O interstitial defect in a low-density amorphous InGaZnO4 network (5.24 g cm⁻³), defect charge state -1, O forming 2.22, 2.30 and 2.41 Å bonds with In
functional: r2SCAN
remark: a learned potential made the glass
QTAIM charge of that O atom: -0.84 e

O interstitial in 2:3:1 (In:Ga:Zn) amorphous In-Ga-Zn oxide, charge -1, bonds r(Ga–O) = 1.91 Å and 1.99 Å, r(In–O) = 2.29 Å
functional: r2SCAN
remark: a learned potential made the glass
QTAIM charge of that O atom: -1.11 e

O interstitial in 1:3:6 (In:Ga:Zn) amorphous In-Ga-Zn oxide, charge -1, with O bonded to Zn at 1.96 Å, Zn at 2.15 Å, Ga at 2.16 Å, In at 2.30 Å, Zn at 2.35 Å
functional: r2SCAN
remark: a learned potential made the glass
QTAIM charge of that O atom: -1.11 e

interstitial O in amorphous In-Zn oxide (In:Zn = 1:3), charge -1, with O bonded to Zn at 1.93 Å, Zn at 1.95 Å, Zn at 2.02 Å
functional: r2SCAN
remark: a learned potential made the glass
QTAIM charge of that O atom: -1.01 e

O_i defect in amorphous Ga-Zn oxide, cation ratio Ga:Zn = 2:1, charge -1, bonds r(Zn–O) = 1.98 Å and 2.04 Å, r(Ga–O) = 2.05 Å
functional: r2SCAN
remark: a learned potential made the glass
QTAIM charge of that O atom: -0.97 e